Crystal & Case & Functional & Remark & Result \\
\hline
amorphous InGaZnO₄ & O atom (of a hydroxyl; neighbours Zn at 2.02 Å (which has 5 O), Zn at 2.08 Å (4 O), In at 2.39 Å (6 O); H at 0.979 Å; 0.98 Å from the defect) at interstitial H (charge +1; as a hydroxyl; nearest metals Zn at 2.4 Å, Zn at 2.5 Å, Zn at 2.5 Å, In at 2.7 Å and Ga at 2.9 Å), spectrum broadened by 1 eV, photon energies calibrated using the experimental ZnO peak & LAK with a full core hole on r2SCAN geometries & not checked against measurements; a learned potential made the glass & O K-edge absorption cross section at the 1st of 2 peaks 1.20 Mb; O K-edge XAS peak cross-section (peak 2 of 2) 1.30 Mb \\
amorphous phase of In-Ga-Zn-O with 2:1:1 cation stoichiometry & O atom (neighbours Zn at 1.96 Å (which has 4 O), In at 2.10 Å (6 O), In at 2.12 Å (5 O), In at 2.30 Å (6 O)), quenched structure 4, no defects, broadening of 1 eV, energy axis shifted so the ZnO peak matches experiment & r2SCAN with half a core hole & not checked against measurements; a learned potential made the glass & O K-edge absorption cross section at the 1st of 4 peaks 0.97 Mb; O K-edge XAS peak cross-section (peak 2 of 4) 0.95 Mb; oxygen K-edge X-ray absorption cross section at peak 3 of 4 0.98 Mb; maximum cross-section of the 4th of 4 peaks in the O K-edge absorption spectrum 0.40 Mb \\
a-InGaO (In:Ga = 3:1) & O atom (neighbours Ga at 1.85 Å (which has 5 O), Ga at 1.92 Å (5 O), In at 2.19 Å (6 O)), quenched structure 4, no defects, broadening of 1 eV, energy axis shifted so the ZnO peak matches experiment & r2SCAN with half a core hole & not checked against measurements; a learned potential made the glass & O K-edge absorption cross section at the 1st of 3 peaks 1.23 Mb; O K-edge XAS peak cross-section (peak 2 of 3) 0.94 Mb; oxygen K-edge X-ray absorption cross section at peak 3 of 3 0.55 Mb \\
amorphous phase of In-Ga-Zn-O with 5:1:6 cation stoichiometry & O atom (neighbours Zn at 1.88 Å (which has 4 O), Zn at 2.00 Å (5 O), In at 2.13 Å (7 O), Zn at 2.32 Å (5 O)), quenched structure 1, no defects, broadening of 1 eV, energy axis shifted so the ZnO peak matches experiment & LAK with a full core hole on r2SCAN geometries & not checked against measurements; a learned potential made the glass & O K-edge absorption cross section at the 1st of 3 peaks 0.94 Mb; O K-edge XAS peak cross-section (peak 2 of 3) 0.72 Mb; oxygen K-edge X-ray absorption cross section at peak 3 of 3 0.52 Mb \\